First-principles data

an O vacancy with added N near the interface of monoclinic HfO2(001) on amorphous SiO2, 0.7 Å into the monoclinic HfO2 from interface 1 by HSE06 hybrid DFT (remark: one site in one model) => net spin magnetic moment in charge state +3 0.00 μ_B, shortest bond length of the N atom, to O, charge state +3 1.373 Å, IAO atomic charge of N for the defect in charge state +3 -0.13 e
F/NH-terminated β-Si3N4(0001) (6.0 F/nm², 6.0 NH/nm²), etch step (*N)2(*NH)SiF + HF(g) + NH3(g) → (*N)(*NH)SiF2 + *NH + NH3(g) (HF breaking the Si-N back bond (to *N), with NH3 as the proton's relay), 1.50 nm² slab model by r2SCAN+rVV10 (remark: this method missed its lab check on barriers) => activation energy E_a with respect to the adsorbed reactant state 1.22 eV, transition-state energy minus the sum of the isolated reactant energies -0.05 eV
β-Ga2O3, Be_Ga–Zr_Ga pair, charge +1, spin 1/2, on the Ga site with 4 O at a mean 1.84 Å and the Ga site with 6 O at a mean 2.00 Å, about C1 symmetry, nucleus: Zr with 6 O at 2.02 to 2.16 Å, part of the defect, 4.69 Å from the atom with the most spin by HSE06 hybrid DFT => quadrupolar coupling constant of ⁹¹Zr -29.3 MHz, asymmetry parameter η 0.50, Voronoi spin population of the atom 0.000 electrons
reaction NH* + O* → OH* + N* on Al-terminated D023-ZrAl3(110) by rev-vdW-DF2 (remark: not checked against measurements) => reaction energy for separately adsorbed reactants and products 0.71 eV